{"compound": "PbSb2O6-type strontium metaantimonate", "space_group": "P-31m, trigonal", "method": "r2SCAN", "mass per unit volume [g/cm^3]": 5.42, "energy relative to competing phases [meV/atom]": -104, "cohesion energy [eV/atom]": 4.74}